First-principles data

compound & space group & system & functional & remark & result \\
\hline
N2O adsorbed on Mo(110) precovered with 2.7 CH2CHCH2 per nm² & - & 1.12 nm² cell & rev-vdW-DF2 & an adsorbed state may be short-lived; it may split as it lands & net charge of the adsorbed species by Bader analysis -1.74 e; Δφ on adsorption 0.25 eV; highest harmonic vibrational frequency of the adsorbate 1084 1/cm \\
isolated Au(ads) on biaxially strained Ir(111) (ε = −3%, compressive) & - & - & transition-state theory on RPBE with r2SCAN+rVV10's prefactor & not checked against measurements; only a scale, as the barrier is under 3 kT & k_hop per path along the easiest direction (T = 250 °C) 8.9e+10 s⁻¹; k_hop per path along the easiest direction (T = 400 °C) 1.6e+11 s⁻¹ \\
gas-phase ion-pair formation e⁻ + V(NtBu)I3 → V(NtBu)I2⁺ + I⁻ + e⁻ & - & - & ωB97M-V//ωB97X-D3(BJ) & not checked against measurements & thermochemical reaction threshold ΔE(0 K) 7.31 eV \\
bare β-Ga2O3(010) & - & ordered monolayer of the amine C6H7N (R-NH2 → RNH2*, R = phenyl) & r2SCAN+rVV10 on rev-vdW-DF2 geometries & this kind of calculation missed its lab check & most favourable monolayer density in terms of energy per molecule (of 1.46, 2.91 and 4.37) 1.46 molecules/nm² \\
Al(N(CH₃)₂)2F → Al(N(CH₃)₂)2 + F (all species adsorbed, Ni₂Al₃(101̄1), Al termination) & - & - & r2SCAN+rVV10//rev-vdW-DF2 & this method puts whole depositions too far uphill & Δ_rE for separately adsorbed species 0.46 eV \\
carbon on the oxygen site with added hydrogen near the interface of a-Al₂O₃ on a-InGaZnO₄ & - & within non-crystalline InGaZnO₄, 6.9 Å from interface no. 1 & HSE06 & one site in one model; shallow levels aren't counted; the passivant doesn't stay bonded at the defect; includes a wider rearrangement of the stack; its depth differs with its charge & only stable charge state within the gap of amorphous InGaZnO₄ 7 e \\
initially bare monoclinic ZrO2(-111), then modified (O replaced by 2 Cl: 3.0 per nm²) & - & recoil ejection of Zr from the surface, kick along the outward normal to the Zr atom, which has 4 Zr-O and 2 Zr-Cl bonds to the surface and lies 2.35 Å below the highest atom, 1.33 nm² cell at 0 K & r2SCAN molecular dynamics & not checked against measurements; may be off, as the trajectory didn't conserve energy well; the free atom's calculated spin isn't the real one's; it probably has to squeeze past another atom; from the kinematics of one elastic head-on hit from behind, so not a sputtering threshold & min. He ion impact energy for threshold recoil 125 eV; min. Ne ion impact energy for threshold recoil 34.0 eV; min. Ar ion impact energy for threshold recoil 23.8 eV; min. Kr ion impact energy for threshold recoil 20.2 eV; min. Xe ion impact energy for threshold recoil 20.8 eV; threshold electron energy for knock-on ejection 546 keV \\
intermediate of the gas-phase ligand exchange Nb(CH3O)5 + SiH3N(CH3)2 → Nb(N(CH3)2)(CH3O)4 + SiH3OCH3 & - & singlet state, old and new bonds both present & PBE0-D3(BJ)//ωB97X-D3(BJ) & not checked against measurements & 298 K enthalpy referenced to the isolated reactants -55.6 kJ mol⁻¹ \\
amorphous In-Ga-Zn oxide (In:Ga:Zn = 1:1:4) & - & Zn atom (bonded to 4 O; 3.51 Å from the defect) at interstitial H (charge -1; as a hydroxyl; nearest metals Zn at 2.5 Å, In at 2.6 Å, Zn at 2.9 Å, In at 2.9 Å and Zn at 3.4 Å) & LAK on r2SCAN geometries & such values missed their lab check; a learned potential made the glass; metals trap two of the electrons, and in HSE06 such forms are almost never as stable as charge +1; includes a lasting rearrangement of the glass & ⁶⁷Zn NQCC (C_Q) 46.7 MHz \\
SiO₂ on Si₀.₅Ge₀.₅(001) pseudomorphic to Si & - & Si dangling bond (backed by two Si and one Ge, a centre of the Pb family) near the interface, 0.9 Å into the Si0.5Ge0.5 from interface 1, total charge 0, reaction: Si• + HCl → Si-Cl + H & HISS & one path at one site in one model; not checked against measurements & reaction energy at infinite separation of reactants and products 0.63 eV \\
breaking of the Si-N bond in a cluster model of SiCN, Si(CH₃)₃-NHSiH₃, on reaction with H₂F₃⁻ in the aqueous phase & - & direct mechanism with no adduct intermediate, 3 additional explicit waters, etchant concentration 1 mol/L & PBE0-D3(BJ)/SMD//B3LYP-D4 & this method missed its lab check; ωB97M-V's Si-N barriers are far below those from measured etch rates & Gibbs free energy barrier at 25 °C (largest rise from the reactants or any preceding minimum) 61.1 kJ mol⁻¹; log10 of the Eyring rate constant per bond (s⁻¹) at 25 °C and 1 M etchant 2.1 \\
reaction Rh(C2H4)2(acac)* → Rh(CH3C(O)CHC(CH2)O)(C2H4)2* + H* on Rh(111) precovered with 10.2 O per nm² & - & 1.57 nm² cell, acac: acetylacetonate & r2SCAN+rVV10//rev-vdW-DF2 & the same calculation in rev-vdW-DF2 missed its lab check on clean surfaces' barriers; the energy of spin polarization is rev-vdW-DF2's; includes a transfer of charge that depends on the cell, and is probably overstated; the slab's lower magnetic state isn't used & forward activation barrier from the adsorbed reactant 1.06 eV \\
pre-reactive complex of the abstraction SnCl₂ + SiCl₃ → SnCl + SiCl₄ in the gas phase & - & spin multiplicity 2 & PW6B95-D3(BJ)//ωB97X-D3(BJ) & not checked against measurements & 298 K enthalpy referenced to the isolated reactants -68.0 kJ mol⁻¹ \\
clean AlSb(110) & - & neutral C atom on Sb's site, 1.61 nm² cell & RPBE//r2SCAN+rVV10 & r2SCAN+rVV10 missed its lab check & segregation energy from the 6th layer to the outermost layer, negative when segregation is favoured 0.26 eV; subsurface segregation energy from layer 6 to layer 2, negative if favored -0.31 eV; subsurface segregation energy from layer 6 to layer 3, negative if favored 0.12 eV; segregation energy from the sixth to the fourth atomic layer, negative if favourable -0.06 eV \\
WF₆ on unpassivated, bare Au(111) & - & coverage 0.86 × 10¹⁴ cm⁻², molecular state & rev-vdW-DF2 & the same calculation in r2SCAN+rVV10 missed its lab check; the real surface's reconstruction is left out & E_ad (negative values indicate attraction to the surface) -0.26 eV \\
gas-phase oxidative addition Ir(EtCp)(CO) + NH3 → IrH(EtCp)(NH2)(CO) & - & - & ωB97M-V//ωB97X-D3(BJ) & this method missed its lab check on activation energies; strong spin-orbit coupling is left out & ΔH‡ (298 K, singlet path, vs. separated reactants) -42.6 kJ mol⁻¹ \\
hydroxylated α-Al2O3(0001), with 15.3 bridging OH per nm² & - & N atom (in a molecule with no bond to the surface; bonded to 2 C and Si; accepting an H bond from O) of intact adsorbed trimethyl(pyrrolidino)silane, coverage 0.73 per nm² & HSE06 ΔSCF on r2SCAN+rVV10 geometries & not checked against measurements & core-level N 1s binding-energy shift (relative to N bonded to 2 C and Si in gaseous SiMe3(NC4H8)) -0.53 eV \\
Si DB backed by three O atoms near the Si₀.₇₅Ge₀.₂₅(110)/SiO₂ interface, Si₀.₇₅Ge₀.₂₅ strained to Si & - & 4.3 Å into the amorphous SiO2 from interface 2, total charge 0, reaction: Si• + H2S → Si-SH + H & HISS + transition-state theory with a kT/h prefactor & one path at one site in one model; the bonds that change differ from those named; only one step of a longer route, starting from an intermediate; not checked against measurements & base-10 logarithm of the reverse rate constant (s⁻¹) including zero-point energy at 125 °C 4.1; base-10 logarithm of the reverse rate constant (s⁻¹) including zero-point energy at 400 °C 7.9 \\
ordered Mg₀.₁₂₅Zn₀.₈₇₅Se & F4̄3m & Re_Zn defect, alloy with ordered site occupancy, 4b crystallographic site with 4 adjacent selenium atoms, 2.47 Å away on average & r2SCAN with HSE06 band edges & such peaks were too low in GaN & luminescence peak if a centre of charge +2 captures an electron radiatively 1.66 eV \\
O vacancy with added S near the interface of nitrided SiO2 on the polar faces of 4H-SiC & - & 0.9 Å into nitrided a-SiO₂ from interface 1 (Si-face 4H-SiC(0001)/SiO₂) & HSE06 & one site in one model; shallow levels aren't counted & most stable charge state from the VBM to the CBM of 4H-SiC 0.00 e \\
solid In2(C5H10N)2(Me)4 (C5H10N has SMILES [NH-]C1CCCC1) & - & molecular crystal, space group P21, hypothetical packing copied from the Al analogue & r2SCAN-D4//rev-vdW-DF2 & the same calculation in rev-vdW-DF2 missed its lab check on differences between like compounds; melting and decomposition are ignored; this method overstates metal-organics' vapor pressures, on average over tenfold; the real compound may be bridged, and far less volatile & log10 vapour pressure (Pa) at 25 °C -0.5; log10 vapour pressure (Pa) at 50 °C 1.0; log10 vapour pressure (Pa) at 100 °C 3.4; log10 vapour pressure (Pa) at 150 °C 5.3; temperature at which the vapour pressure of the solid reaches 1 Torr 344 K \\
4H-SiC & P63mc & S on C's site next to interstitial N, 4H polytype, charge 0, spin 1/2, on the hexagonal site of C, about C1 symmetry, nucleus: C with 4 Si at 1.84 to 1.90 Å, 1.88 Å from the atom with the most spin & HSE06 & this charge is never the stable one & ¹³C Fermi contact term a 62.0 MHz; ¹³C anisotropic hyperfine parameter b (A∥ = a + 2b) 2.93 MHz; atomic spin population (Voronoi partitioning) 0.042 electrons; N_s↑ − N_s↓ in the atom's PAW sphere 0.009 electrons; p contribution to the site's PAW-sphere spin magnetisation 0.014 electrons \\
amorphous SiO2 with 4.1 OH per nm² & - & band of the antisymmetric Si-O stretch of OH bonded to Si (mixed with the bend of OH bonded to Si; one mode per cell) at the reacting site before the step O-H* + SiMe3Cl → O-SiMe3* + HCl, 1.5 nm² cell & PBEsol & one small patch, and a learned potential made the glass & average length of the stretching bonds 1.620 Å \\
Ta₂N & P3̄m1 & unsupported (101̄0) film with a thickness of 0.44 nm, made, 5-layer slab, Ta-terminated on both sides, outermost Ta–Ta interlayer spacing 0.89 Å before relaxation, transport along [12̄10] at 300 K, projected onto atomic spheres & r2SCAN & - & fraction of the ballistic conductance carried by layer 1 from the top (Ta) 25.3 %; fraction of the ballistic conductance carried by layer 2 from the top (Ta) 23.3 %; fraction of the ballistic conductance carried by layer 3 from the top (N) 2.8 % \\